r2SCAN-D4/SMD//B3LYP-D4 predicts that the aqueous oxidation of the Si-H bond of Si-H at a corner of a ten-atom cage cut from silicon and capped with H, as on a (111) face (a cluster model of silicon) by H2O2 with HF (3 further explicit waters, etchant at 1 mol/L, its parts already together, one-step oxidation) (remark: this method missed its lab check) has a Gibbs energy change ΔG for forming the prereaction complex from the separated reactants at 25 °C of 28.0 kJ mol⁻¹, a G(TS) − G(separated reactants) at 25 °C for the step that forms Si–O and H–O, breaks Si–H and O–O and transfers 4 H of 103.0 kJ mol⁻¹ and a product-complex free energy at 25 °C, referenced to the free reactants of -384.9 kJ mol⁻¹. rev-vdW-DF2 predicts that the reaction SiH4* + Cl* → SiH3* + HCl* on Si-terminated MnP-type RhSi(011) (axes b < a < c) precovered with 8.8 Cl per nm² (1.58 nm² cell) (remark: DFT didn't follow the whole path) has a Si-H separation at the saddle point for the dissociating bond of 2.11 Å, a transition-state H–Cl distance for the bond being formed of 1.45 Å, an imaginary frequency of the transition state (magnitude, rigid slab) of 480 1/cm, a transition-state net Bader charge of the adsorbate of 0.21 e and a ΔZPE‡ (forward) of -0.08 eV. DD-PBE0 on HSE06 geometries predicts that Ge on Al's site next to Si on Al's site in wurtzite AlN (P63mc) (charge +1, spin 1/2, about Cs symmetry, nucleus: Al with 4 N at 1.88 to 1.90 Å, 3.16 Å from the atom with the most spin, mean of 2 alike) (remark: this charge is never the stable one; the isotropic part lacks core polarization) has a ²⁷Al isotropic hyperfine coupling constant of 12.5 MHz and a ²⁷Al anisotropic hyperfine constant b (A∥ = a + 2b) of 0.75 MHz. RPBE//r2SCAN+rVV10 gives the reaction Ga(CH3)3(g) + H* → Ga(CH3)2* + CH4(g) (exchange with a surface group; the two bonds swap partners) at a surface Ge atom on hydrogen-terminated Ge(110) surface (1.36 nm² cell) (remark: not checked against measurements) an activation energy from the adsorbed state of 1.16 eV, an E_TS relative to separated reactants of 1.39 eV, a ΔE‡_rev (adsorbed products) of 1.97 eV and an energetic span δE, max(E_j − E_i) with state j after state i, desorption included of 1.39 eV. RPBE//rev-vdW-DF2 predicts that the reaction H2O* + O* → 2 OH* on Al/Rh-terminated RhAl(110) precovered with 8.9 O per nm² (1.01 nm² cell) (remark: not checked against measurements; the surface itself rearranges; the layer rearranges into a higher form than its reference, and a lower one may exist; may include a further rebuilding of the surface) has a reaction energy at infinite separation of the adsorbed species of -0.75 eV. r2SCAN with half a core hole predicts that an O atom (neighbours Ga at 1.90 Å (which has 4 O), Ga at 1.91 Å (4 O), Ga at 1.93 Å (4 O); 2.78 Å from the defect) at an O vacancy (charge 0; the missing O was bonded to 2 Ga and 1 Zn; nearest metals Ga at 1.7 Å, Zn at 1.7 Å, Ga at 2.4 Å, Ga at 3.2 Å and Ga at 3.5 Å) in amorphous Ga-Zn oxide (Ga:Zn = 2:1) (1 eV broadening, energy scale calibrated to ZnO's measured peak) (remark: not checked against measurements; a learned potential made the glass) has an absolute height of the 1st of 2 peaks in the oxygen K-edge absorption spectrum of 1.28 Mb and an O K-edge XAS peak cross-section (peak 2 of 2) of 1.10 Mb. RPBE//rev-vdW-DF2 predicts that SiHCl₃ on CoSi(100) with mixed Co/Si termination and a Me-amd precoverage of 3.2 per nm² (1.56 nm² cell, Me-amd: N,N'-dimethylacetamidinate) (remark: the same calculation in rev-vdW-DF2 missed its lab check on clean surfaces; a pose with a barely broken bond is lower; an adsorbed state may be short-lived; it may split as it lands; the layer has a lower arrangement that the search missed; the clean surface's cell may differ in width; it binds differently on the clean surface) has a change in adsorbate binding energy from the clean surface (positive = weakened, negative = strengthened) of 0.04 eV. HSE06 on r2SCAN geometries predicts that heavily tin-doped BP (F-43m, 2.7×10²¹ dopant atoms/cm³ on 6.25% of the boron sites) (periodic array of neutral dopants, at the undoped r2SCAN lattice, no spin-orbit coupling) (remark: this method missed its lab check) has an optical mass m_opt of the unperturbed host bands filled to the same electron concentration of 0.433 m0 and an unscreened plasma energy of the undoped host in the rigid-band approximation at the same electron concentration of 2.92 eV.